DFT results

## ZrY₃Sb₄ (space group Cmmm), Sb-121 Mossbauer data
r²SCAN+rVV10 results
mean isomer shift against InSb: 1.52 mm/s

## ordered Hf₀.₅Ti₀.₅CoSb (space group Pm), Sb-121 Mossbauer data
r2SCAN meta-GGA results
mean isomer shift against InSb: 3.05 mm/s

## Rb₂Sb₄S₇ (space group P2₁/c), Sb-121 Mossbauer data
r²SCAN+rVV10 results
mean isomer shift against InSb: -3.96 mm/s

## Sb₃O₄F (space group Cc), Sb-121 Mossbauer data
r²SCAN+rVV10 results
mean isomer shift against InSb: -3.95 mm/s

## Au₃PdBa₂Sb₄ (space group P4̄m2), Sb-121 Mossbauer data
r²SCAN+rVV10 results
mean isomer shift against InSb: -0.66 mm/s

## SnGa₄La₅Sb₁₀ (space group P1), Sb-121 Mossbauer data
r²SCAN+rVV10 results
mean isomer shift against InSb: -0.25 mm/s

## Sn₂CuSb₃ (space group Cc), Sb-121 Mossbauer data
r²SCAN+rVV10 results
mean isomer shift against InSb: -0.53 mm/s

## SrPdCuSb2 (space group P4/nmm), 121Sb Mössbauer spectrum
r2SCAN meta-GGA results
mean isomer shift against InSb: 0.09 mm/s

## PtCa₂Sb₂ (space group C2/m), Sb-121 Mossbauer data
r²SCAN+rVV10 results
mean isomer shift against InSb: 0.74 mm/s

## AmLaLiSbO₆ (space group P1̄), Sb-121 Mossbauer data
r2SCAN meta-GGA results
mean isomer shift against InSb: 8.05 mm/s

## TiZrCSb (space group P6̄m2), Sb-121 Mossbauer data
r2SCAN meta-GGA results
mean isomer shift against InSb: 0.08 mm/s

## AuPd₄Ba₂Sb₃ (space group P4̄m2), Sb-121 Mossbauer data
r2SCAN meta-GGA results
mean isomer shift against InSb: 0.78 mm/s

## ZnNi₄Ca₂Sb₃ (space group P4̄m2), Sb-121 Mossbauer data
r2SCAN meta-GGA results
mean isomer shift against InSb: 2.04 mm/s

## trichlorosulfonium hexachloroantimonate (space group C2/m), Sb-121 Mossbauer data
r²SCAN+rVV10 results
mean isomer shift against InSb: 4.69 mm/s

## AmSb₃O₉ (space group Cmcm), Sb-121 Mossbauer data
r2SCAN meta-GGA results
mean isomer shift against InSb: 8.37 mm/s

## BiSn₄Sb₅ (space group I4/mmm), Sb-121 Mossbauer data
r²SCAN+rVV10 results
mean isomer shift against InSb: -1.49 mm/s

## potassium vanadium antimonide (space group P6/mmm), Sb-121 Mossbauer data
r²SCAN+rVV10 results
mean isomer shift against InSb: -1.09 mm/s

## Sb5Se (space group Imm2), 121Sb Mössbauer spectrum
r²SCAN+rVV10 results
mean isomer shift against InSb: -2.89 mm/s

## Sb2SeS2 (space group C2/m), 121Sb Mössbauer spectrum
r²SCAN+rVV10 results
mean isomer shift against InSb: -5.55 mm/s

## RbSb₂PO₁₂S₂ (space group P1̄), Sb-121 Mossbauer data
r2SCAN meta-GGA results
mean isomer shift against InSb: -7.66 mm/s

## Au₃CuBa₂Sb₄ (space group P4̄m2), Sb-121 Mossbauer data
r²SCAN+rVV10 results
mean isomer shift against InSb: -0.54 mm/s

## Rh₂NbLaSb₂ (space group Pmn2₁), Sb-121 Mossbauer data
r2SCAN meta-GGA results
mean isomer shift against InSb: 1.79 mm/s

## ScLa₃Sb₄ (space group P2/c), Sb-121 Mossbauer data
r²SCAN+rVV10 results
mean isomer shift against InSb: 1.04 mm/s

## BiRh₄Ba₂Sb₃ (space group P4̄m2), Sb-121 Mossbauer data
r2SCAN meta-GGA results
mean isomer shift against InSb: 1.15 mm/s